Calculations on interstitial C at the metastable form of the coincidence interface of Si-terminated NiSi2(111) with N-terminated TiN(111) (A = 0.88 nm² per solute, coincidence lattice of 7:12 surface meshes, azimuthal rotation 10.9°, TiN strained by -2.8% and -2.8%) with RPBE (remark: the same calculation in r2SCAN missed its lab check; an idealized interface, with no sites tried inside the TiN; the clean interface may be only metastable; the conductor would break within itself first; the fracture surfaces are metastable) yield a Rice-Wang change in work of separation per solute atom, solute on the TiN fracture surface (negative if embrittling) of -0.87 eV.